Calculated properties

Crystal	Symmetry	Method	Bulk modulus [GPa]
Fe6GeAs	P-6m2, #187	r2SCAN	138
TlGa5(OH)6F12	P-1, #2	r2SCAN	65
WReCo2B2	Pmn21, #31	r2SCAN	365
Ba5Sn4O13	I4/mmm, #139	r2SCAN	138
Ti3Au2ZnAl6	P4/mmm, #123	r2SCAN+rVV10	132
Ra4TiO6	Cmcm, #63	r2SCAN	72
SnTaO3	C2	r2SCAN	72
Ni2PtRhO8	P2/m, #10	r2SCAN	201
ThAu2AlSi	P4/nmm, #129	r2SCAN	131
Ti2Ta2AlC3 MAX phase	-	r2SCAN	224
ZrGe7O16	C2, #5	PBEsol	13
Na4UO5	I4/m	r2SCAN	57